Calculations on Ba2PdGa3Al4 (P-4m2, #115) with DFT (r2SCAN) yield a Pd NQCC (absolute value) of 19.3 MHz and a highest NQR transition frequency for Pd of 5.78 MHz.

Calculations on HfPd7Sb2 (I4/mmm, #139) with DFT (r2SCAN) yield an enthalpy of formation of -0.6 eV atom⁻¹.